Calculated properties

Q: What does r2SCAN give for Hf3Pt4 (R-3)?
A: The resistivity times mean free path along worst axis is 27.2 ×10⁻¹⁶ Ω m².

Task: estimate the r2SCAN result for Ni₂ZnAl₂ intermetallic (P4/mbm).
Answer: states at the Fermi level 0.22 per eV per atom

Task: estimate the r2SCAN result for protactinium tantalum oxide (PaTaO₅) (C2/c).
Answer: hole mass (normal to the bc plane) 0.63 m_e, hole mass (along c) 5.3 m_e and hole mass (along b) 23 m_e

Q: What does r2SCAN give for HfNiCu₄ intermetallic (F4̄3m)?
A: The states at the Fermi level is 0.36 per eV per atom.

Task: estimate the r2SCAN result for Sc3MoB7 (Cmcm).
Answer: mean Bader charge (Sc) 1.60 e, mean Bader charge (Mo) 0.77 e and mean Bader charge (B) -0.80 e

Q: What does r2SCAN give for platinum silver antimonide (Pt₁₂AgSb₃) (P4/mmm)?
A: The field gradient Vzz (Ag) is 3.61 ×10²¹ V/m² and the field gradient's asymmetry (Ag) is 0.00.

Task: estimate the r2SCAN result for Ca₂NH (Fd3̄m).
Answer: mean electron effective mass 1.60 electron masses

Task: estimate the r2SCAN+rVV10 result for C₈H₈CdN₄S₂ (C2/c).
Answer: mean electron effective mass 1.50 electron masses

Task: estimate the r2SCAN+rVV10 result for francium lead chloride (FrPbCl₃) (P4/mbm).
Answer: energy above hull 2 meV/atom, density 5.04 g/cm³ and formation energy with spin-orbit coupling -1.742 eV/atom

Q: What does r2SCAN+U+rVV10 give for potassium chromium chloride (K₃Cr₂Cl₉) (P6₃/m)?
A: The nearest neighbours (Cr–Cl) is 2.28 Å and the nearest neighbours (K–Cl) is 3.29 Å.

Q: What does r2SCAN+U give for MgCrV(PO₄)₂F₂ (P1̄)?
A: The largest spin moment within a sphere is 2.45 μB.

Task: estimate the r2SCAN shifted to the HSE06 gap result for rubidium lithium gallium sulfide (Rb₂Li₃GaS₄) (Ibam).
Answer: refractive index at 589 nm (along a) 2.03, refractive index at 589 nm (along b) 2.03 and refractive index at 589 nm (along c) 2.01

Q: What does r2SCAN give for La₂YbNiPt₂Pb₃ (Amm2)?
A: The nearest neighbours (Ni–Pb) is 2.76 Å, the nearest neighbours (Pt–Pb) is 2.97 Å, the nearest neighbours (Yb–Pt) is 3.09 Å and the nearest neighbours (La–Pt) is 3.10 Å.

Task: estimate the r2SCAN result for MnIn₅ intermetallic (I4/mcm).
Answer: electrons per atom (filled shells, Mn 3d) 5.6, band centre from the Fermi level (filled shells, Mn 3d) -3.09 eV, electrons per atom (filled shells, In 5s) 1.2, band centre from the Fermi level (filled shells, In 5s) -5.12 eV, electrons per atom (filled shells, In 5p) 1.9 and band centre from the Fermi level (filled shells, In 5p) -3.38 eV

Q: What does r2SCAN+rVV10 give for LaPtTe (C2/m)?
A: The mean Bader charge (La) is 1.68 e, the mean Bader charge (Pt) is -0.99 e and the mean Bader charge (Te) is -0.69 e.

Q: What does r2SCAN give for Y₂Fe₂RhIr₂B₄ (Fmmm)?
A: The sizes of spin moments (with spin-orbit coupling, Fe) is 2.26 μB.